Calculated properties

monoclinic ordered Sn₀.₁Ge₀.₁Si₀.₈ (Cm)
functional: DFT (PBEsol)
remark: doubtful: the gap is so narrow that the bands may be inverted
conduction-band effective mass: 0.25 m₀

cubic Co₂ZnSn (Fm-3m)
functional: hybrid DFT (HSE06)
remark: doubtful
average volume per atom: 15.2 Å^3/atom

tetragonal ZrPdGe₂ (P4/nmm)
functional: DFT (r2SCAN)
average volume per atom: 17.3 Å^3/atom

orthorhombic BeCdSSe (Pmm2)
functional: DFT (PBEsol)
harmonic average of the effective mass of holes over crystal directions: 0.339 m₀
G_Hill: 29.23 GPa
aggregate Young's modulus Y (VRH): 76.95 GPa
polycrystalline Poisson's ratio ν (Hill average): 0.316
polycrystalline longitudinal sound velocity: 4.798 km s⁻¹

monoclinic Be₂Ge₂P₃Sb (C2)
functional: DFT (PBEsol)
lowest Γ-point phonon frequency excluding acoustic modes (imaginary reported as negative): 102.3 1/cm

monoclinic Pb₃Sn₃SeS₅ (Cm), (100) in-plane biaxial strain of -1.5%
functional: hybrid DFT (HSE06)
remark: without LO-TO splitting
highest Γ-point phonon frequency: 240 1/cm

cubic YTiAl₄ (F-43m)
functional: DFT (r2SCAN)
average volume per atom: 18.1 Å^3/atom

rhombohedral Hg₇S₅Te₂ (R3m)
functional: Stillinger-Weber (force field)
remark: without LO-TO splitting
highest Γ-point phonon frequency: 341 1/cm